r²SCAN predicts that Ga₃TiV₂ (space group Cmmm, No. 65) has a bulk modulus K of 149 GPa. r²SCAN predicts that NiTa₃ (space group Pm3̄n, No. 223) (keeping the Ta₃Ru lattice) (remark: doubtful: the average over energy may be far from the value at the Fermi level itself, and can even change the other way) has a DOS within ~0.2 eV of EF of 0.948 states/eV per atom. rev-vdW-DF2 predicts that Hf₂PtSe₁₀Zr₂ (space group P3m1, No. 156) (+1.5% axial strain along [112̄0] at fixed cross-section) has a strain-induced change in total energy of 1.913 meV/atom and a σ (uniaxial, tension positive) of 1.736 GPa. SevenNet-0 (machine-learned potential) predicts that ScPtCo2 (space group P4/mmm) (remark: doubtful: it relaxed to a cell whose proportions differ from the given one's by over 8%) has a lowest zone-centre optic mode frequency (negative when imaginary) of 63.22 cm⁻¹. vdW-DF-C09 gives beta-oxygen (O) a largest local spin magnetic moment μ_spin of 1.000 Bohr magnetons. HSE predicts that Nb3Te (space group Pm-3n) has a DOS within ~0.2 eV of EF of 0.427 states/eV per atom. MACE-MPA-0 (machine-learned potential) gives BCaO₅P (space group P3₂21, No. 154) a bulk modulus K of 100 GPa. HSE predicts that CrN₅Ti₃V (space group R3m, No. 160) (-1% (0001) biaxial strain) has a DOS within ~0.2 eV of EF of 0.211 states/eV per atom, a spin polarisation near the Fermi level of -39.59 % and a largest local spin magnetic moment μ_spin of 2.499 Bohr magnetons.